Calculated properties

Co on the Ni site at the Σ3 (111)[1-10] symmetric tilt grain boundary of CsCl-type NiAl, 7.04 solute atoms per nm² by r²SCAN + Landauer transport (remark: this method missed its lab check on pure metals' clean boundaries; what a magnetic solute adds depends strongly on the functional; the functionals differ on the solute's moment; may not be converged) => specific resistance of the spin-up channel 1.50 fΩ m², spin-down areal resistance 3.76 fΩ m²
aqueous half-reaction [TeOF$_{5}$(OH)]²⁻ + 2 H⁺ + 2 e⁻ → [TeF$_{5}$(OH)]²⁻ + H$_{2}$O by r²SCAN-D4/SMD//B3LYP-D4 with no outer waters (remark: the same calculation in ωB97M-V/SMD missed its lab check; the method's mean absolute error on like measurements is 0.26 V) => standard reduction potential E° versus the standard hydrogen electrode 1.14 V
W [Im-3m], ordered alloy with Nb on 1 of 16 W sites, neutral W15Nb cell of symmetry Pm-3m, in tension along [100], other stresses relaxed by r2SCAN => separation of the neighboring tungsten atoms pulled apart most under tensile loading to 0% strain 3.186 Å, separation of the neighboring tungsten atoms pulled apart most under tensile loading to 1% strain 3.220 Å, separation of the neighboring tungsten atoms pulled apart most under tensile loading to 2.5% strain 3.269 Å, separation of the neighboring tungsten atoms pulled apart most under tensile loading to 5% strain 3.353 Å, separation of the neighboring tungsten atoms pulled apart most under tensile loading to 7.5% strain 3.437 Å, separation of the neighboring tungsten atoms pulled apart most under tensile loading to 10% strain 3.524 Å
InSb (F-43m) at a substitutional C doping level of 9.0×10²⁰ cm⁻³ (Sb-site dopant fraction x = 6.25%), periodic array of neutral dopants, at the undoped r2SCAN+rVV10 lattice, no spin-orbit coupling by r2SCAN (remark: the same calculation in HSE06 missed its lab check) => hole conductivity effective mass 0.425 m₀, bare plasma frequency ω$_{p}$ 1.71 eV
wurtzite GaN, beryllium–zinc complex ($\mathrm{Be_{i}}$–$\mathrm{Zn_{Ga}}$), charge +1, Cs symmetry, local vibrational mode: the highest of 7 by PBEsol at r²SCAN's lattice => harmonic frequency ω 876 cm⁻¹
wurtzite AlN [P6$_{3}$mc], silver substituting for aluminum ($\mathrm{Ag_{Al}}$), charge 0, spin 1, about C1 symmetry, nucleus: Al with 4 N at 1.87 to 1.89 Å, 1.87 Å from the atom with the most spin, the higher in axial coupling's size of 2 such by HSE06 => ²⁷Al C$_{Q}$ -2.75 MHz, η$_{Q}$ 0.45, spin density integrated over the atom's Voronoi cell 0.002 electrons, s-projected spin magnetization within the atom's PAW sphere -0.002 electrons, spin-up minus spin-down p occupation in the atom's PAW sphere -0.003 electrons, integrated d spin density inside the atomic PAW sphere 0.004 electrons
bare α-Al2O3(1-102), ordered monolayer of the phosphonic acid C6H7O3P (R-PO(OH)2 → RPO3H* + H*, R = phenyl, H* on a surface anion), 2.74 molecules per nm², 2 per cell by r²SCAN+rVV10 on rev-vdW-DF2 geometries (remark: not checked against measurements; protons moved, so the layer isn't quite the equation's product) => ΔE$_{rxn}$ per molecule (vs uncoated surface + gas, negative if favourable) -4.64 eV
an O vacancy with added H near the interface of Al-doped HfO2/SiO2 on Si(001), 0.5 Å into the amorphous SiO2 from interface 2, the first interface of SiO2 with HfO2 by HSE06 (remark: one site in one model; this method missed its lab check) => isotropic Si-29 hyperfine coupling constant of the atom with the largest spin density, charge state 0 -1212.8 MHz
gaseous SiCl2(NH3), name: amminedichlorosilicon by binary-encounter-Bethe (BEB) theory on G0W0 levels//ωB97X-D3(BJ) (remark: not checked against measurements) => E(σ$_{max}$) for electron-impact ionization 64 eV
amorphous In-Ga-Zn oxide (In:Ga:Zn = 2:3:1), Ga atom (bonded to 5 O; 3.99 Å from the defect) at an O vacancy with one H 2.5 Å away (charge -1; as H on metal; the missing O was bonded to 2 In, 1 Ga and 1 Zn; the metals nearest to the vacant site are In at 1.6 Å, Ga at 1.7 Å, Zn at 2.3 Å, In at 2.6 Å and In at 3.5 Å) by LAK on r²SCAN geometries (remark: such values missed their lab check; a learned potential made the glass; metals trap two of the electrons, and in HSE06 such forms are almost never as stable as charge +1; the sign means little, as η is near 1) => ⁷¹Ga quadrupole coupling constant (C_Q) 12.6 MHz
excess carbon atom in a-Ti$_{35}$Al$_{15}$N$_{50}$, mean over cells, without zero-point energy by r2SCAN (remark: not checked against measurements; the glass itself settled at a saddle, which makes this unsure; a most stable site has a host atom moved to another place, and a lower one may have been missed; a site's energy may be too low, if the glass itself settled; an unconverged hop may be higher; the glass itself settled at a site, which makes this unsure; for H in metallic glasses such barriers are mostly above the measured ones; a learned potential made the glass) => diffusion energy barrier 3.51 eV
magnesium ad-atom on a single freestanding sheet of 2H-phase MoTe$_{2}$ by dielectric-dependent range-separated hybrid r²SCAN (remark: the defect holds the carrier little better than the perfect sheet does; such values missed their lab check) => (0/1-) defect level above the top of the valence band 1.85 eV, (0/1-) defect level below the bottom of the conduction band 0.05 eV, absolute (0/-1) transition level (vacuum level = 0) -3.55 eV
reaction intermediate for oxidation of the Ga-P bond in Ga(OH)$_{2}$(H$_{2}$O)-PH$_{2}$ (GaP cluster) by aqueous HO$_{2}$⁻, 3 further explicit waters, etchant at 1 mol/L, multistep oxidation; at this point: with the bond whole and no new group other than water on the metal after the oxidant has split by B3LYP-D4/C-PCM => d(Ga–P) for the bond to the leaving group 2.391 Å
[Sn(H$_{3}$SiO$_{4}$)(OH)$_{4}$(H$_{2}$O)]⁻ dissolved in water, octahedral, singlet, ligand bound by 1 O, protonated at O ×3; ligand, in any protonation state: silicate by B3LYP-D4/C-PCM with 12 explicit outer waters => average Sn–O(ligand) bond length 2.083 Å, average tin–hydroxide bond distance 2.072 Å, ⟨r(Sn–OH2)⟩ 2.202 Å, number of H-bonds donated by the solute to the outer waters 6, number of solute–outer water hydrogen bonds with the solute as acceptor 9
the aqueous cleavage of the Si-O bond of Si(OH)3-OB(OH)3⁻ (a cluster model of borosilicate glass) by H2F3⁻, 3 further explicit waters, etchant at 1 mol/L, associative path by ωB97M-V/SMD//B3LYP-D4 (remark: this method missed its lab check; continuum solvation is poor at so high a charge) => ΔG of the reactant complex vs. separated reactants (25 °C) -3.7 kJ/mol, free energy of the Si–F bond-forming transition state TS1 relative to the isolated reactants at 25 °C 38.9 kJ/mol, G$_{rel}$ of the 1st intermediate (adduct, T = 25 °C, referenced to separated reactants) 31.2 kJ/mol, G(TS2) − G(separated reactants) for H transfer at 25 °C 36.7 kJ/mol, ΔG(separated reactants → adduct Int2) at 25 °C 14.8 kJ/mol, G(TS3, Si-O breaking) − ΣG(isolated reactants) at 25 °C 17.7 kJ/mol
K atom inserted into amorphous HfAl$_{2}$O$_{5}$, Fermi level at mid-gap by PBEsol on r²SCAN geometries (remark: not checked against measurements; a learned potential made the glass) => equilibrium charge state 1 e
gas-phase dissociative electron attachment e⁻ + CoF(iPr-amd) → CoF⁻ + iPr-amd, iPr-amd: N,N'-diisopropylacetamidinato by PBE0-D3(BJ)//ωB97X-D3(BJ) (remark: not checked against measurements) => thermochemical reaction threshold ΔE(0 K) 2.56 eV
LiF(111) surface [Fm-3m], 16.1 Å slab, relaxed in the 1×1 cell, cut between atomic planes 1.15 Å apart, with Li outermost on one side and F on the other, on the side cut with Li outermost, for the F atom 1.00 Å below the outermost atom by r2SCAN (remark: a lower structure may be missing; may depend on the slab's thickness) => outward relaxation relative to the bulk-terminated position 0.06 Å, displacement parallel to the surface from the ideal bulk site 0.00 Å, QTAIM atomic charge -1.13 e, closest F-Li contact 1.913 Å, on-site magnetic moment m 0.01 μ_B
dimerized Si(100) slab (2×1 reconstruction, one terminal H per dimer atom), band of the antisymmetric C-H stretch of CH3 bonded to N (the lower in wavenumber of 2 such; 2 modes per cell) at the reacting site after the step Si-H* + Mo(NtBu)2(NMe2)2 → Si-Mo(NtBu)2(NMe2)* + HNMe2, 1.2 nm² cell by PBEsol (remark: the product may have lower forms) => intensity-weighted band centre (harmonic) 2943 cm⁻¹
fully oxygen-covered TiN(111), with the O adatoms extending the N sublattice and a third of them carrying H, F atom (in HF, which has no bond to the surface; bonded to H; donating an H bond to O) of reacted hexafluorobutadiene (split into C4HF5 (with H from the slab, with no bond to the surface) and HF (with H from the slab, with no bond to the surface)), coverage 1.08 per nm² by RPBE ΔSCF on r²SCAN+rVV10 geometries (remark: not checked against measurements; an idealized termination; other products may be lower) => ΔE$_{B}$(F 1s) + Φ(adsorbate-free surface), relative to gaseous C$_{4}$F$_{6}$ F bonded to C at 1.35 Å -4.77 eV
the second intermediate in the aqueous cleavage of the Ta-O bond of TaO(OH)2-OTaO(OH)2 (a cluster model of Ta2O5) by F⁻, 6 further explicit waters, etchant at 1 mol/L, a path on which the metal first binds the new group; at this point: with the bond whole and a new group other than water on the metal by ωB97M-V/SMD//B3LYP-D4 => Wiberg index of the scissile Ta–O bond to the leaving group 0.28, IAO charge on the central Ta atom 1.93 e, IAO charge on the leaving O -0.83 e, Ta–F Wiberg index for the newly created bond 0.53
cubic AlAs, manganese substituting for aluminum ($\mathrm{Mn_{Al}}$), in its lowest form at each charge by HSE06 (remark: not checked against measurements) => triply degenerate eigenvalue of the elastic dipole tensor (q = -1, E$_{F}$ = E$_{v}$, > 0 for dilatation of the crystal) 2.7 eV
the reaction Co(tmeda)Cl2* + Si(CH3)3* → Co(tmeda)Cl* + SiCl(CH3)3* on Co(0001), tmeda: tetramethylethylenediamine by r²SCAN+rVV10//rev-vdW-DF2 (remark: this method puts whole depositions too far uphill; a bond is so stretched that an adsorbate may be little more than its pieces; a pose with a barely broken bond is lower) => reaction energy with each species adsorbed separately 1.16 eV
Hf$_{0.75}$Zr$_{0.25}$O$_{2}$:Gd (Pca2₁, 12.5% cation-site substitution, 3.12% of O sites vacant for charge balance), stress-free, one quasi-random Hf21Zr7Gd4O62 cell by r²SCAN+rVV10 (remark: not checked against measurements) => cell length a 5.263 Å, lattice constant b 5.075 Å, lattice parameter c 5.127 Å